Computed values

crystal  symmetry  method  result
GaPdGe  F-43m, cubic  r²SCAN  closest Pd–Ga contact distance 2.58 angstrom; closest Pd–Ge contact distance 2.58 angstrom
AuPd4Se  C2/c, monoclinic  r²SCAN  closest Pd–Se contact distance 2.43 angstrom; closest Pd–Au contact distance 2.73 angstrom
Zn3Ag6Sr2  R-3c, rhombohedral  r²SCAN  closest Ag–Zn contact distance 2.65 angstrom; closest Sr–Ag contact distance 3.28 angstrom
CaPdNpSe3  P21/m  r²SCAN  closest Pd–Se contact distance 2.51 angstrom; closest Np–Se contact distance 2.80 angstrom; closest Ca–Se contact distance 3.01 angstrom
Al4CoGdSi2  P4/mmm, tetragonal  r²SCAN  shortest Si–Si distance 2.30 angstrom; closest Co–Al contact distance 2.41 angstrom; closest Gd–Si contact distance 3.10 angstrom
MnPtZn4  P21/m  r²SCAN  shortest Zn–Zn distance 2.46 angstrom; closest Mn–Pt contact distance 2.66 angstrom
InScZnTe3  P2_1/m, monoclinic  r²SCAN+rVV10  closest Zn–Te contact distance 2.61 angstrom; closest Sc–Te contact distance 2.89 angstrom; closest In–Te contact distance 3.27 angstrom
EuCdO2H2Cl2  P3m1, trigonal  r²SCAN  closest O–H contact distance 0.97 angstrom; closest Cd–O contact distance 2.34 angstrom; closest Eu–O contact distance 2.39 angstrom; closest H–Cl contact distance 2.66 angstrom
Ir2NiCo  I-4m2, tetragonal  r²SCAN  closest Co–Ir contact distance 2.59 angstrom; closest Ni–Ir contact distance 2.59 angstrom
C14H4O6  P21/c  r²SCAN+rVV10  closest C–H contact distance 1.08 angstrom; closest C–O contact distance 1.20 angstrom; shortest C–C distance 1.38 angstrom
K2PtS6H6  P-3, trigonal  r²SCAN+rVV10  closest H–S contact distance 1.35 angstrom; closest Pt–S contact distance 2.38 angstrom; closest K–S contact distance 3.25 angstrom
GaZn2O2N  Cmc2_1, orthorhombic  r²SCAN  closest Ga–N contact distance 1.89 angstrom; closest Ga–O contact distance 1.91 angstrom; closest Zn–N contact distance 1.95 angstrom
Cr2Li4Si3O10  C2/c, monoclinic  r²SCAN+U  closest Si–O contact distance 1.60 angstrom; closest Li–O contact distance 1.89 angstrom; closest Cr–O contact distance 2.04 angstrom
BaAu9In2  R-3m  r²SCAN  shortest Au–Au distance 2.74 angstrom; closest Au–In contact distance 3.12 angstrom; closest Ba–Au contact distance 3.32 angstrom
Fe6GeSi  P4/mmm, tetragonal  r²SCAN  shortest Fe–Fe distance 2.45 angstrom; closest Fe–Si contact distance 2.45 angstrom; closest Fe–Ge contact distance 2.50 angstrom
NaKRbH3  P2_1/m, monoclinic  r²SCAN  closest Na–H contact distance 2.31 angstrom; closest K–H contact distance 2.77 angstrom; closest Rb–H contact distance 2.93 angstrom